Calculated properties

With PET-MAD-S 1.6+D3(BJ) (machine-learned potential), we obtain for Mg6S5 (#12) an arithmetic mean of the Voigt and Reuss shear moduli of 48.65 GPa, a Hill-averaged Young's modulus of 119.9 GPa, a ν_H of 0.232, a speed of sound (longitudinal, polycrystalline) of 7.401 km s⁻¹, a polycrystalline shear wave velocity of 4.372 km s⁻¹ and a θ_D from elastic constants of 548.7 K. With PET-OMat-S (machine-learned potential), we obtain for K2HgTe (Fm-3m) an arithmetic mean of the Voigt and Reuss shear moduli of 9.18 GPa, a Hill-averaged Young's modulus of 22.68 GPa, a C11 of 24.76 GPa, a C12 of 9.04 GPa, a C44 of 10.19 GPa and a ν_H of 0.235. Calculations on LaAl2Si2 (#164) with PET-OMAD-S (machine-learned potential) yield an arithmetic mean of the Voigt and Reuss shear moduli of 22.79 GPa, a Hill-averaged Young's modulus of 62.06 GPa, a C11 of 107.7 GPa, a C12 of 62.91 GPa, a C13 of 58.95 GPa and a C33 of 97.29 GPa. With PET-OMat-S (machine-learned potential), we obtain for In5Al3P4Sb4 (#160) an arithmetic mean of the Voigt and Reuss shear moduli of 24.50 GPa, a Hill-averaged Young's modulus of 63.09 GPa, a C11 of 84.36 GPa, a C12 of 31.51 GPa, a C13 of 28.90 GPa and a C33 of 99.13 GPa. Calculations on Hf3NbRu2Zn2 (#107) with PET-OMAD-S (machine-learned potential) yield an arithmetic mean of the Voigt and Reuss shear moduli of 58.40 GPa, a Hill-averaged Young's modulus of 155.3 GPa, a highest zone-center phonon frequency of the computed cell of 213.4 cm⁻¹, a ΔE_mix vs. P4/mmm Hf2RuZn and P4/mmm Nb2RuZn of 21.39 meV/atom, a ν_H of 0.330 and a speed of sound (longitudinal, polycrystalline) of 4.384 km s⁻¹. With PET-OMAD-S (machine-learned potential), we obtain for Zr3C2N (#139) an arithmetic mean of the Voigt and Reuss shear moduli of 152.3 GPa, a Hill-averaged Young's modulus of 372.9 GPa, a C11 of 421.5 GPa, a C12 of 165.0 GPa, a C13 of 88.49 GPa and a C33 of 498.1 GPa. With MACE-MPA-0+D3(BJ) (machine-learned potential), we obtain for Cs3BO3 (P63/m) an arithmetic mean of the Voigt and Reuss shear moduli of 6.89 GPa, a Hill-averaged Young's modulus of 17.56 GPa, a C11 of 21.65 GPa, a C12 of 9.35 GPa, a C13 of 7.58 GPa and a C33 of 24.49 GPa. With SevenNet-0 (machine-learned potential), we obtain for TiV3C2 (P3m1) an arithmetic mean of the Voigt and Reuss shear moduli of 63.58 GPa, a Hill-averaged Young's modulus of 168.8 GPa, a C11 of 261.9 GPa, a C12 of 99.76 GPa, a C13 of 115.5 GPa and a C33 of 286.9 GPa. With DFT-r2SCAN, we obtain for AgNa2YCl6 (#146) an arithmetic mean of the Voigt and Reuss shear moduli of 8.32 GPa, a Hill-averaged Young's modulus of 22.75 GPa, a C11 of 39.92 GPa, a C12 of 23.99 GPa and a C13 of 22.15 GPa. With PET-OMAD-S+D3(BJ) (machine-learned potential), we obtain for Ga5PAs4 (#119) an arithmetic mean of the Voigt and Reuss shear moduli of 38.85 GPa, a Hill-averaged Young's modulus of 98.99 GPa, a C11 of 134.0 GPa, a C12 of 29.67 GPa, a C13 of 55.76 GPa and a C33 of 106.4 GPa. Calculations on Al8As3N5 (#119) with PET-OMat-S (machine-learned potential) yield an arithmetic mean of the Voigt and Reuss shear moduli of 49.91 GPa, a Hill-averaged Young's modulus of 131.1 GPa, a highest zone-center phonon frequency of the computed cell of 589.3 cm⁻¹, a ΔE_mix vs. F-43m AlAs and F-43m AlN of 403.8 meV/atom, a ν_H of 0.314 and a calculated Vickers hardness (empirical relation) of 7.536 GPa. Calculations on Ag2HfSe3 (#44) with DFT-PBEsol yield an arithmetic mean of the Voigt and Reuss shear moduli of 8.26 GPa, a Hill-averaged Young's modulus of 23.57 GPa, a ν_H of 0.426, a speed of sound (longitudinal, polycrystalline) of 3.113 km s⁻¹ and a polycrystalline shear wave velocity of 1.117 km s⁻¹. Calculations on CdRhNiTl (#216) with MACE-MPA-0 (machine-learned potential) yield an arithmetic mean of the Voigt and Reuss shear moduli of 27.82 GPa, a Hill-averaged Young's modulus of 77.48 GPa, a C11 of 132.7 GPa, a C12 of 114.2 GPa, a C44 of 55.77 GPa and a ν_H of 0.393. With SevenNet-0 (machine-learned potential), we obtain for ScSbS (#129) an arithmetic mean of the Voigt and Reuss shear moduli of 20.26 GPa, a Hill-averaged Young's modulus of 54.64 GPa, a C11 of 107.0 GPa, a C12 of 60.59 GPa, a C13 of 31.44 GPa and a C33 of 90.42 GPa. Calculations on Ni5Sb (#65) with PET-OMat-S (machine-learned potential) yield an arithmetic mean of the Voigt and Reuss shear moduli of 64.00 GPa, a Hill-averaged Young's modulus of 171.8 GPa, a ν_H of 0.342, a speed of sound (longitudinal, polycrystalline) of 5.306 km s⁻¹, a polycrystalline shear wave velocity of 2.600 km s⁻¹ and a θ_D from elastic constants of 378.3 K. Calculations on PtCuZn (#107) with PET-OMat-S (machine-learned potential) yield an arithmetic mean of the Voigt and Reuss shear moduli of 46.34 GPa, a Hill-averaged Young's modulus of 126.5 GPa, a C11 of 206.1 GPa, a C12 of 126.3 GPa, a C13 of 148.1 GPa and a C33 of 159.2 GPa. With PET-OMAD-S (machine-learned potential), we obtain for W3Mo2Ru (#123) an arithmetic mean of the Voigt and Reuss shear moduli of 90.35 GPa, a Hill-averaged Young's modulus of 245.5 GPa, a C11 of 389.2 GPa, a C12 of 250.2 GPa, a C13 of 230.3 GPa and a C33 of 403.5 GPa. With PET-OMAD-S (machine-learned potential), we obtain for Y2PtCu (#225) an arithmetic mean of the Voigt and Reuss shear moduli of 40.48 GPa, a Hill-averaged Young's modulus of 106.9 GPa, a C11 of 145.3 GPa, a C12 of 75.80 GPa, a C44 of 44.81 GPa and a ν_H of 0.320. Calculations on Zn5Al2S8 (#119) with PET-OMat-S (machine-learned potential) yield an arithmetic mean of the Voigt and Reuss shear moduli of 31.14 GPa, a Hill-averaged Young's modulus of 79.04 GPa, a C11 of 102.8 GPa, a C12 of 23.24 GPa, a C13 of 45.14 GPa and a C33 of 81.36 GPa. With DFT-r2SCAN, we obtain for YSc3P4 (#221) an arithmetic mean of the Voigt and Reuss shear moduli of 67.94 GPa, a Hill-averaged Young's modulus of 165.5 GPa, a highest zone-center phonon frequency of the computed cell of 348.3 cm⁻¹, a ΔE_mix vs. Fm-3m ScP and Fm-3m YP of 41.73 meV/atom, a ν_H of 0.218 and a speed of sound (longitudinal, polycrystalline) of 7.217 km s⁻¹. Calculations on YTlGeI6 (#149) with SevenNet-l3i5 (machine-learned potential) yield an arithmetic mean of the Voigt and Reuss shear moduli of 4.53 GPa, a Hill-averaged Young's modulus of 12.01 GPa, a C11 of 22.89 GPa, a C12 of 12.21 GPa, a C13 of 8.06 GPa and a C33 of 11.17 GPa. Calculations on BAl4AsSb4 (#160) with PET-OMAD-S (machine-learned potential) yield an arithmetic mean of the Voigt and Reuss shear moduli of 25.11 GPa, a Hill-averaged Young's modulus of 65.52 GPa, a C11 of 82.12 GPa, a C12 of 39.72 GPa, a C13 of 36.38 GPa and a C33 of 118.5 GPa. With MACE-MPA-0 (machine-learned potential), we obtain for ScCuOS (R-3m) an arithmetic mean of the Voigt and Reuss shear moduli of 55.34 GPa, a Hill-averaged Young's modulus of 142.8 GPa, a C11 of 185.2 GPa, a C12 of 93.38 GPa, a C13 of 69.89 GPa and a C33 of 185.2 GPa. Calculations on HfZr2SnO8 (#111) with DFT-PBEsol yield an arithmetic mean of the Voigt and Reuss shear moduli of 55.76 GPa, a Hill-averaged Young's modulus of 154.7 GPa, a C11 of 383.2 GPa, a C12 of 143.9 GPa and a C13 of 158.4 GPa.